DFT results

CuGa [P6/mmm]
functional: r²SCAN
enthalpy of formation: -0.09 eV per atom

β-GaSe
functional: r2SCAN+rVV10
crystal density: 5.02 g/cm^3
energy relative to the most stable decomposition products: -90 meV atom⁻¹
cohesive energy: 3.54 eV per atom
expt.: density 5.03 g/cm³ (hexagonal)

BiO6Sr2Ta [R3, rhombohedral]
functional: r²SCAN
hole self-trapping energy: 0.51 eV
single-particle level of the hole polaron measured from the VBM: 1.43 eV

Ag3Br2I [Immm, orthorhombic]
functional: r²SCAN
net magnetization: 0.00 μB per atom